First-principles data

With r2SCAN, we obtain for GaIn<sub>3</sub>Sc<sub>3</sub>N<sub>7</sub> (space group R3m) (+0.5% equibiaxial strain in (0001)) a lattice parameter along the a axis of 3.224 Å, a unit-cell edge length c of 54.67 Å, a crystal density of 6.551 g/cc, a ⟨d<sub>NN</sub>⟩ of 2.255 Å, a distance from gallium to the closest atom in its first coordination shell of 2.193 Å and a distance from Ga to its farthest first-shell neighbor of 2.196 Å. With r2SCAN, we obtain for ordered Sc<sub>0.25</sub>Ga<sub>0.25</sub>Al<sub>0.5</sub>N (space group Pm) (-1% equibiaxial strain in (100)) a lattice parameter along the a axis of 5.124 Å, a lattice parameter b of 3.191 Å, a unit-cell edge length c of 5.608 Å, a crystal density of 4.069 g/cc, a ⟨d<sub>NN</sub>⟩ of 1.907 Å and a distance from nitrogen to the closest atom in its first coordination shell of 1.841 Å. With r2SCAN, we obtain for AlGaScN<sub>3</sub> (space group I4mm) (P = 8 GPa) a lattice parameter along the a axis of 3.021 Å, a unit-cell edge length c of 12.52 Å, a crystal density of 5.337 g/cc, a ⟨d<sub>NN</sub>⟩ of 2.013 Å, a distance from scandium to the closest atom in its first coordination shell of 2.138 Å and a distance from Sc to its farthest first-shell neighbor of 2.181 Å. Calculations on Ba<sub>2</sub>TeH<sub>2</sub> (space group I4/mmm) with r2SCAN yield a lattice parameter along the a axis of 4.404 Å, a unit-cell edge length c of 13.93 Å, a crystal density of 4.971 g/cc, a ⟨d<sub>NN</sub>⟩ of 2.873 Å and an average distance from Te to its 20 nearest neighbors of 4.003 Å. Calculations on ordered In<sub>0.25</sub>Al<sub>0.75</sub>As<sub>0.25</sub>Sb<sub>0.75</sub> (space group Cm) (+2% equibiaxial strain in (001)) with HSE06 yield a lattice parameter along the a axis of 14.65 Å, a lattice parameter b of 4.426 Å, a unit-cell edge length c of 7.434 Å, a crystal density of 4.462 g/cc, a ⟨d<sub>NN</sub>⟩ of 2.621 Å and a distance from indium to the closest atom in its first coordination shell of 2.778 Å. Calculations on Al<sub>4</sub>Ir<sub>5</sub>W (space group P4/mmm) with PBEsol yield a lattice parameter along the a axis of 2.896 Å, a unit-cell edge length c of 16.25 Å, a crystal density of 15.27 g/cc and a ⟨d<sub>NN</sub>⟩ of 2.597 Å. Calculations on TiAuZnGa (space group Pmmm) with r2SCAN yield a lattice parameter along the a axis of 3.893 Å, a lattice parameter b of 3.910 Å, a unit-cell edge length c of 4.106 Å, a crystal density of 10.09 g/cc and a ⟨d<sub>NN</sub>⟩ of 2.759 Å. With r2SCAN, we obtain for ZnMoNb<sub>2</sub> (space group P4/mmm) (-2.25% [110] uniaxial strain) a lattice parameter along the a axis of 3.254 Å, a unit-cell edge length c of 6.158 Å, a crystal density of 8.845 g/cc, a ⟨d<sub>NN</sub>⟩ of 2.735 Å, a distance from molybdenum to the closest atom in its first coordination shell of 2.728 Å and a distance from Mo to its farthest first-shell neighbor of 3.254 Å. Calculations on ordered InP<sub>0.2</sub>Sb<sub>0.8</sub> (space group R3m) with r2SCAN yield a lattice parameter along the a axis of 4.547 Å, a unit-cell edge length c of 55.73 Å, a crystal density of 5.453 g/cc and a ⟨d<sub>NN</sub>⟩ of 2.750 Å. Calculations on Bi<sub>3</sub>GaAl<sub>2</sub>Rb<sub>3</sub>H<sub>3</sub> (space group R3) with HSE06 yield a lattice parameter along the a axis of 7.817 Å, a unit-cell edge length c of 19.25 Å, a crystal density of 4.941 g/cc and a ⟨d<sub>NN</sub>⟩ of 2.213 Å. Calculations on POFCl2 (space group P21/c) (at 2 GPa) with r2SCAN+D3(BJ) yield a lattice parameter along the a axis of 8.796 Å, a lattice parameter b of 5.421 Å, a unit-cell edge length c of 8.606 Å, a crystal density of 2.460 g/cc, a ⟨d<sub>NN</sub>⟩ of 1.678 Å and a distance from phosphorus to the closest atom in its first coordination shell of 1.455 Å. Calculations on MgTe (space group F-43m) with r2SCAN yield a lattice parameter along the a axis of 6.463 Å, a crystal density of 3.737 g/cc, a ⟨d<sub>NN</sub>⟩ of 2.799 Å and a minimum pair distance r<sub>min</sub> around Mg sites of 2.799 Å. Measurements on it find a = 6.42 Å (zincblende). Measurements on MgTe (wurtzite, P63mc) find a density of 3.85 g/cm³.